Calculated properties

GGA-PBEsol gives Ruddlesden-Popper O4Sr2Ti (I4/mmm) (remark: the same calculation in r2SCAN+rVV10 missed its lab check) a low-frequency dielectric constant (at 0 K) of 65.0.
GGA-PBEsol gives orthorhombic LaScO3 (Pnma) a low-frequency dielectric constant (at 0 K) of 31.5.
DFT-LDA gives CdHfO3 (R3c) (remark: not checked against measurements) a low-frequency dielectric constant (at 0 K) of 23.7.
r²SCAN+rVV10 with PBEsol's Born charges and ε∞ predicts that CdZrO3 (R3c) (remark: not checked against measurements) has a low-frequency dielectric constant (at 0 K) of 27.1.
r²SCAN+rVV10 with PBEsol's Born charges and ε∞ gives Ruddlesden–Popper O7Sr3Zr2 (Cmc2_1) (remark: not checked against measurements) a low-frequency dielectric constant (at 0 K) of 26.7.
r²SCAN+rVV10 with PBEsol's Born charges and ε∞ predicts that LaLuO3 (Pnma) has a low-frequency dielectric constant (at 0 K) of 29.1.
r²SCAN+rVV10 with PBEsol's Born charges and ε∞ predicts that CaO3Sn (Pnma) has a low-frequency dielectric constant (at 0 K) of 16.2.
DFT-LDA predicts that anatase-type SnO2 (I41/amd) (remark: the same calculation in r2SCAN+rVV10 missed its lab check) has a low-frequency dielectric constant (at 0 K) of 9.3.
DFT-LDA gives MgO (Fm-3m) (remark: this method missed its lab check; r2SCAN+rVV10 misses the rise in permittivity seen in real (Be,Mg)O films) a low-frequency dielectric constant (at 0 K) of 9.4.
GGA-PBEsol predicts that BiO3Sc (R3c) (remark: not checked against measurements; the cell is polar, so this may be a frozen ferroelectric's response) has a low-frequency dielectric constant (at 0 K) of 41.8.
r²SCAN+rVV10 with PBEsol's Born charges and ε∞ predicts that rhombohedral AlBiO3 (remark: not checked against measurements; the cell is polar, so this may be a frozen ferroelectric's response) has a low-frequency dielectric constant (at 0 K) of 53.8.
DFT-LDA predicts that AlO3Y (Pnma) has a low-frequency dielectric constant (at 0 K) of 16.1.
DFT-LDA predicts that orthorhombic CaGeO3 perovskite has a low-frequency dielectric constant (at 0 K) of 17.6.
GGA-PBEsol predicts that GaNdO3 (Pnma) has a low-frequency dielectric constant (at 0 K) of 20.6.
r²SCAN+rVV10 with PBEsol's Born charges and ε∞ gives YScO3 (Pnma) a low-frequency dielectric constant (at 0 K) of 25.9.
r²SCAN+rVV10 with PBEsol's Born charges and ε∞ predicts that NdScO3 (Pnma) has a low-frequency dielectric constant (at 0 K) of 23.9.
DFT-LDA predicts that Ca2HfO4 (Pbca) has a low-frequency dielectric constant (at 0 K) of 17.9.
GGA-PBEsol predicts that orthorhombic CaHfO3 (Pnma) has a low-frequency dielectric constant (at 0 K) of 30.6.
GGA-PBEsol predicts that BaCeO3 (Pnma) has a low-frequency dielectric constant (at 0 K) of 27.8.
GGA-PBEsol predicts that InNdO3 perovskite has a low-frequency dielectric constant (at 0 K) of 22.3.
r²SCAN+rVV10 with PBEsol's Born charges and ε∞ predicts that Ruddlesden-Popper Ba2O4Zr (remark: functionals give different space groups) has a low-frequency dielectric constant (at 0 K) of 33.6.
DFT-LDA gives Ca2TiO4 (Pbca) (remark: the same calculation in r2SCAN+rVV10 missed its lab check) a low-frequency dielectric constant (at 0 K) of 48.4.
DFT-LDA predicts that CdO3Sn (Pnma) (remark: a very soft mode makes the permittivity uncertain along one axis) has a low-frequency dielectric constant (at 0 K) of 48.0.
GGA-PBEsol gives Ca3Hf2O7 (Cmc2_1) (remark: not checked against measurements) a low-frequency dielectric constant (at 0 K) of 21.9.